DFT results

formula & space group & case & method & distance from the O atom to its nearest neighbour, Al (charge +1) [Å] & displacement of the O atom from the lattice site (charge +1) [Å] & distance from the O atom to its nearest neighbour, Al (charge -1) [Å] & displacement of the O atom from the lattice site (charge -1) [Å] \\
\hline
CuAu-ordered Ga$_{0.5}$Al$_{0.5}$As & P$\bar{4}$m2, tetragonal & oxygen replacing arsenic ($\mathrm{O_{As}}$), alloy with an ordered atomic arrangement & DFT-r2SCAN & 1.76 & 0.67 & 1.74 & 1.07 \\